C (Fd-3m), Ir on C's site, net spin 0 μB at charge +1 and 1 μB at charge 0 by HISS (remark: such values missed their lab check) => vertical emission energy for recombination of a conduction band electron with the defect in charge state +1 2.25 eV, vertical photoionization energy for electron emission from charge state 0 2.90 eV, vertical emission energy for recombination of a valence band hole with the defect in charge state 0 3.11 eV, vertical optical ionization energy, hole to the valence band, initial charge state +1 3.77 eV
monoclinic IGZO (P2/m), zinc vacancy defect neighboring an aluminum dopant on a zinc site, with its cations ordered, net spin 1 μB at charge 0 and 0 μB at charge -1 by DD-r2SCAN (remark: one charge is never the lowest (negative U); such values missed their lab check) => vertical emission energy for recombination of a conduction band electron with the defect in charge state 0 1.02 eV, vertical photoionization energy for electron emission from charge state -1 3.67 eV, vertical emission energy for recombination of a valence band hole with the defect in charge state -1 0.41 eV, vertical optical ionization energy, hole to the valence band, initial charge state 0 3.06 eV
beta-gallium oxide (C2/m), phosphorus dopant on an oxygen site, on the O site with 3 Ga neighbours at a mean 1.91 Å, net spin 1 μB at charge 0 and 0 μB at charge -1 by DD-r2SCAN (remark: one charge is never the lowest (negative U); such values missed their lab check) => vertical emission energy for recombination of a conduction band electron with the defect in charge state 0 0.77 eV, vertical photoionization energy for electron emission from charge state -1 3.15 eV
diamond cubic silicon, tellurium at a substitutional site neighboring tin at a substitutional site, net spin 1 μB at charge +1 and 0 μB at charge 0 by DD-r2SCAN (remark: depends on the cell's size; such values missed their lab check) => vertical emission energy for recombination of a conduction band electron with the defect in charge state +1 0.14 eV, vertical photoionization energy for electron emission from charge state 0 0.17 eV, vertical emission energy for recombination of a valence band hole with the defect in charge state 0 0.98 eV, vertical optical ionization energy, hole to the valence band, initial charge state +1 1.01 eV
rutile titanium dioxide (P4<sub>2</sub>/mnm), aluminum dopant on a titanium site, net spin 2 μB at charge +1 and 1 μB at charge 0 by DD-r2SCAN (remark: depends on the cell's size; such values missed their lab check) => vertical emission energy for recombination of a conduction band electron with the defect in charge state +1 1.66 eV
low quartz (silica), interstitial copper neighboring a boron dopant on a silicon site, net spin 1 μB at charge -1 and 0 μB at charge -2, in a metastable form at charge -2 by DD-r2SCAN (remark: one charge is never the lowest (negative U); such values missed their lab check) => vertical emission energy for recombination of a conduction band electron with the defect in charge state -1 0.35 eV, vertical photoionization energy for electron emission from charge state -2 3.67 eV, vertical emission energy for recombination of a valence band hole with the defect in charge state -2 6.91 eV, vertical optical ionization energy, hole to the valence band, initial charge state -1 10.23 eV
monoclinic HfO2 (P21/c), Al on Hf's site next to Al on Hf's site, net spin 1 μB at charge -1 and 0 μB at charge -2, in a metastable form at charge -1 by DFT-HSE06 (remark: one charge is never the lowest (negative U); such energies were too low in their lab check) => vertical emission energy for recombination of a conduction band electron with the defect in charge state -1 2.99 eV
wurtzite gallium nitride (P6<sub>3</sub>mc), gallium vacancy defect neighboring a cadmium dopant on a gallium site, net spin 1 μB at charge +1 and 0 μB at charge 0 by DFT-HSE06 (remark: the same atoms are lower as another defect; such energies were too low in their lab check) => vertical emission energy for recombination of a conduction band electron with the defect in charge state +1 1.48 eV, vertical photoionization energy for electron emission from charge state 0 2.70 eV, vertical emission energy for recombination of a valence band hole with the defect in charge state 0 0.51 eV, vertical optical ionization energy, hole to the valence band, initial charge state +1 1.73 eV
MgO (Fm-3m), C on O's site, net spin 1 μB at charge +3 and 2 μB at charge +2, in a metastable form at charge +3 by HISS (remark: it has rearranged away from the named sites; one charge is never the lowest (negative U); such values missed their lab check) => vertical emission energy for recombination of a conduction band electron with the defect in charge state +3 3.40 eV, vertical optical ionization energy, hole to the valence band, initial charge state +3 4.41 eV
zinc blende cadmium telluride, gold dopant on a cadmium site, net spin 1 μB at charge 0 and 0 μB at charge -1 by DFT-HSE06 (remark: such energies were too low in their lab check) => vertical emission energy for recombination of a conduction band electron with the defect in charge state 0 1.03 eV, vertical photoionization energy for electron emission from charge state -1 1.30 eV, vertical emission energy for recombination of a valence band hole with the defect in charge state -1 0.22 eV, vertical optical ionization energy, hole to the valence band, initial charge state 0 0.48 eV
zinc-blende GaAs (F-43m), interstitial Fe, net spin 4 μB at charge +2 and 3 μB at charge +1, in a metastable form at charge +1 by DD-r2SCAN (remark: such values missed their lab check) => vertical emission energy for recombination of a conduction band electron with the defect in charge state +2 0.87 eV, vertical photoionization energy for electron emission from charge state +1 1.18 eV, vertical emission energy for recombination of a valence band hole with the defect in charge state +1 0.17 eV, vertical optical ionization energy, hole to the valence band, initial charge state +2 0.47 eV
bixbyite In2O3 (Ia-3), Co on In's site, on the In site with 6 O neighbours at a mean 2.18 Å, net spin 3 μB at charge +1 and 4 μB at charge 0, in a metastable form at charge +1 by DD-r2SCAN (remark: such values missed their lab check) => vertical emission energy for recombination of a conduction band electron with the defect in charge state +1 1.73 eV, vertical photoionization energy for electron emission from charge state 0 3.43 eV
3C-SiC (F-43m), Au on Si's site, net spin 3 μB at charge 0 and 2 μB at charge -1 by HISS (remark: the spin is unsure; such values missed their lab check) => vertical emission energy for recombination of a conduction band electron with the defect in charge state 0 0.53 eV, vertical photoionization energy for electron emission from charge state -1 1.07 eV, vertical emission energy for recombination of a valence band hole with the defect in charge state -1 1.68 eV, vertical optical ionization energy, hole to the valence band, initial charge state 0 2.22 eV
alpha-Al2O3 (R-3c), As on O's site, net spin 0 μB at charge +3 and 1 μB at charge +2, in a metastable form at charge +2 by DFT-r2SCAN (remark: it has rearranged away from the named sites; one charge is never the lowest (negative U); such energies were too low in their lab check) => vertical emission energy for recombination of a conduction band electron with the defect in charge state +3 1.78 eV, vertical photoionization energy for electron emission from charge state +2 5.46 eV, vertical emission energy for recombination of a valence band hole with the defect in charge state +2 1.69 eV, vertical optical ionization energy, hole to the valence band, initial charge state +3 5.37 eV
beta-Si3N4 (P63/m), Tc on Si's site, net spin 1 μB at charge +2 and 2 μB at charge +1 by HISS (remark: such values missed their lab check) => vertical emission energy for recombination of a conduction band electron with the defect in charge state +2 5.48 eV, vertical optical ionization energy, hole to the valence band, initial charge state +2 1.14 eV
wurtzite AlN (P63mc), Li on Al's site, net spin 1 μB at charge -1 and 0 μB at charge -2 by DFT-r2SCAN (remark: such energies were too low in their lab check) => vertical emission energy for recombination of a conduction band electron with the defect in charge state -1 2.84 eV, vertical photoionization energy for electron emission from charge state -2 4.07 eV, vertical emission energy for recombination of a valence band hole with the defect in charge state -2 0.83 eV, vertical optical ionization energy, hole to the valence band, initial charge state -1 2.07 eV
C-type scandium oxide, scandium vacancy defect, on the Sc site with 6 O neighbours at a mean 2.12 Å, net spin 1 μB at charge 0 and 0 μB at charge -1 by HISS (remark: one charge is never the lowest (negative U); such values missed their lab check) => vertical emission energy for recombination of a conduction band electron with the defect in charge state 0 2.43 eV, vertical photoionization energy for electron emission from charge state -1 5.81 eV, vertical emission energy for recombination of a valence band hole with the defect in charge state -1 0.84 eV, vertical optical ionization energy, hole to the valence band, initial charge state 0 4.22 eV
cassiterite (tin dioxide), nitrogen dopant on an oxygen site, net spin 2 μB at charge +1 and 1 μB at charge 0 by DFT-r2SCAN (remark: one charge is never the lowest (negative U); one charge would lose its carrier to a band; such energies were too low in their lab check) => vertical emission energy for recombination of a conduction band electron with the defect in charge state +1 1.41 eV, vertical optical ionization energy, hole to the valence band, initial charge state +1 0.36 eV
ordered Hf<sub>0.5</sub>Zr<sub>0.5</sub>O<sub>2</sub> (Pc), gold dopant on a hafnium site, net spin 1 μB at charge -2 and 0 μB at charge -3 by DFT-r2SCAN (remark: it has rearranged away from the named sites; such energies were too low in their lab check) => vertical emission energy for recombination of a conduction band electron with the defect in charge state -2 0.55 eV, vertical photoionization energy for electron emission from charge state -3 3.42 eV
rhombohedral LaAlO3 (R-3c), Co on Al's site, net spin 1 μB at charge +1 and 0 μB at charge 0 by DFT-r2SCAN (remark: such energies were too low in their lab check) => vertical emission energy for recombination of a conduction band electron with the defect in charge state +1 3.00 eV, vertical optical ionization energy, hole to the valence band, initial charge state +1 1.39 eV
monoclinic ZrO2 (P21/c), As on O's site, on the O site with 3 Zr neighbours at a mean 2.09 Å, net spin 1 μB at charge +2 and 0 μB at charge +1 by DFT-r2SCAN (remark: it has rearranged away from the named sites; one charge is never the lowest (negative U); such energies were too low in their lab check) => vertical emission energy for recombination of a conduction band electron with the defect in charge state +2 1.27 eV, vertical photoionization energy for electron emission from charge state +1 3.06 eV
cubic Y2O3 (Ia-3), Sb on Y's site, on the Y site with 6 O neighbours at a mean 2.28 Å, net spin 1 μB at charge +1 and 0 μB at charge 0 by DD-r2SCAN (remark: one charge is never the lowest (negative U); such values missed their lab check) => vertical emission energy for recombination of a conduction band electron with the defect in charge state +1 1.90 eV, vertical photoionization energy for electron emission from charge state 0 4.91 eV